Calculated properties

With r2SCAN, we obtain for Ga substituting for Cu in CuCo<sub>2</sub>S<sub>4</sub> (space group I4<sub>1</sub>/amd) (on 1 of 4 sublattice sites) a substitution energy E<sub>sub</sub> of -1.02 eV.
Calculations on In substituting for Zn in ZnAl<sub>2</sub>O<sub>4</sub> (space group I4<sub>1</sub>/amd) (on 1 of 4 sublattice sites) with MACE-MPA-0 (machine-learned potential) yield a substitution energy E<sub>sub</sub> of 1.46 eV.
With PBEsol, we obtain for Lu substituting for Sc in ScSbO<sub>4</sub> (space group I-4) (on 1 of 8 sublattice sites) a substitution energy E<sub>sub</sub> of 0.08 eV.
Calculations on Pb substituting for Al (site 1 of 3) in InAlN<sub>2</sub> (space group Cm) (on 1 of 9 sublattice sites) with MACE-MPA-0 (machine-learned potential) yield a substitution energy E<sub>sub</sub> of 4.68 eV.
With PBEsol, we obtain for Ga substituting for Si in B20 RuSi (on 1 of 16 sublattice sites) a substitution energy E<sub>sub</sub> of 0.86 eV.
With rSCAN, we obtain for Mg substituting for Ga in β-HGaO2 (space group Pmn21) (1 in 8) (remark: doubtful: it includes the strain energy of another functional's geometry) a substitution energy E<sub>sub</sub> of 0.50 eV.
Calculations on Se substituting for P in zinc-blende InP (space group F-43m) (on 1 of 16 sublattice sites) with PBE yield a substitution energy E<sub>sub</sub> of 0.17 eV.
Calculations on Zr substituting for Hf in HfSiS (space group P4/nmm) (under -1% of biaxial strain in the (001) plane, 1 in 8) with PBEsol yield a substitution energy E<sub>sub</sub> of -0.24 eV.
With PET-OMat-S+D3(BJ) (machine-learned potential), we obtain for Cl substituting for Se (site 1 of 4) in WSSe (space group P3m1) (on 1 of 12 sublattice sites) a substitution energy E<sub>sub</sub> of 0.30 eV.
Calculations on Sc substituting for In in InAlO<sub>3</sub> (space group R32) (on 1 of 8 sublattice sites) with PET-OMat-S (machine-learned potential) yield a substitution energy E<sub>sub</sub> of -4.94 eV.
With SevenNet-l3i5+D3(BJ) (machine-learned potential), we obtain for Rb substituting for K in K<sub>2</sub>NaCl<sub>3</sub> (space group P-3m1) (on 1 of 8 sublattice sites) a substitution energy E<sub>sub</sub> of 0.13 eV.
Calculations on Ge substituting for Si (site 2 of 2) in SnSi<sub>5</sub>C<sub>6</sub> (space group P31m) (on 1 of 15 sublattice sites) with PBE yield a substitution energy E<sub>sub</sub> of 1.19 eV.
Calculations on Sr substituting for K (site 1 of 2) in KAuC<sub>2</sub>N<sub>2</sub> (space group R-3) (on 1 of 6 sublattice sites) with PBE yield a substitution energy E<sub>sub</sub> of -0.41 eV.
With PBEsol, we obtain for Ba substituting for Y in YSc<sub>2</sub>N<sub>3</sub> (space group C2/m) (on 1 of 5 sublattice sites) (remark: doubtful) a substitution energy E<sub>sub</sub> of 6.44 eV.
Calculations on vanadium substituting for Ti in Ti<sub>2</sub>MnCo (space group Fm-3m) (on 1 of 16 sublattice sites) with rSCAN (remark: doubtful: it includes the strain energy of another functional's geometry) yield a substitution energy E<sub>sub</sub> of 0.62 eV.
Calculations on P substituting for Se in LaCuOSe (space group P4/nmm) (on 1 of 8 sublattice sites) with PBE yield a substitution energy E<sub>sub</sub> of 0.88 eV.
With r2SCAN, we obtain for Cl substituting for S in PtS<sub>2</sub> (space group P-3m1) (1-in-18 doping, with -0.8% equibiaxial strain parallel to (0001)) (remark: doubtful: it includes the strain energy of another functional's geometry) a substitution energy E<sub>sub</sub> of 0.51 eV.
Calculations on Bi substituting for Pb (next to 3 S and 3 Se) in Pb<sub>5</sub>S<sub>2</sub>Se<sub>3</sub> (space group C2/m) (on 1 of 15 sublattice sites) with PET-OMat-S (machine-learned potential) yield a substitution energy E<sub>sub</sub> of 0.68 eV.
Calculations on Al substituting for Si (site 2 of 2) in MoSiC<sub>2</sub> (space group P3m1) (on 1 of 8 sublattice sites) with r2SCAN yield a substitution energy E<sub>sub</sub> of 0.47 eV.
Calculations on Bi substituting for Sn in PbSnSeTe (space group R3m) (1 in 7) with PBEsol (remark: doubtful: it includes the strain energy of another functional's geometry) yield a substitution energy E<sub>sub</sub> of 0.29 eV.
Calculations on Mo substituting for Ti (next to 2 C and 1 N) in Ti<sub>4</sub>CN (space group Cmmm) (on 1 of 16 sublattice sites) with PBEsol yield a substitution energy E<sub>sub</sub> of 0.56 eV.
Calculations on Mo substituting for W in Ta<sub>3</sub>WN<sub>4</sub> (space group P-6m2) (on 1 of 4 sublattice sites) with PBE yield a substitution energy E<sub>sub</sub> of -0.48 eV.
With PBE+D3, we obtain for C substituting for N (site 2 of 6) in Ga<sub>5</sub>AlN<sub>6</sub> (space group P3m1) (on 1 of 24 sublattice sites) (remark: doubtful: it includes the strain energy of another functional's geometry) a substitution energy E<sub>sub</sub> of 3.67 eV.
With PBEsol, we obtain for Nb substituting for W in α-WO<sub>3</sub> (space group P4/ncc) (on 1 of 8 sublattice sites) (remark: doubtful) a substitution energy E<sub>sub</sub> of 0.23 eV.